Within PBEsol, CuPd5In2SnSb [Pm, No. 6] is found to have an enthalpy of formation of -0.4 eV atom⁻¹.
Within r2SCAN, Ru2PtAl3 [Cmmm, No. 65] is found to have an enthalpy of formation of -1.0 eV atom⁻¹.
V4Ni5 [I4/mmm, No. 139] was studied in PBEsol, where its enthalpy of formation equals -0.2 eV atom⁻¹.
A nanosheet of ordered W0.5Mo0.5O3 [Pm, No. 6] (thickness 1 layer) was studied in LDA (remark: doubtful: it includes the strain energy of another functional's geometry), where its enthalpy of formation equals -2.3 eV atom⁻¹.
Ag8CuIn5 [P3m1, No. 156] was studied in PET-OMat-S (machine-learned potential), where its enthalpy of formation equals 0.1 eV atom⁻¹.
Within r²SCAN+SOC, ordered Zr3Al0.5Ga0.5Se [Amm2, No. 38] is found to have an enthalpy of formation of -0.8 eV atom⁻¹.
Within PBEsol, Ba6Zn2HgIn3 [Immm] is found to have an enthalpy of formation of -0.4 eV atom⁻¹.
La2CoGe2 [C2/m] was studied in r2SCAN, where its enthalpy of formation equals -0.7 eV atom⁻¹.